DFT results

DFT (PBEsol) gives K₄Br₃F (Pm3̄m) an E_form of -1.97 eV atom⁻¹.